Crystal	Symmetry	Case	Method	Result
CdSb2	I4122	-	DFT-HSE06	calculated band gap 0.4 eV
Pb2Sn2HgS5	Cm	Cm order with 62% unlike pairs	DFT-r2SCAN	energy relative to the Cm order with 14% unlike pairs -3.355 meV/atom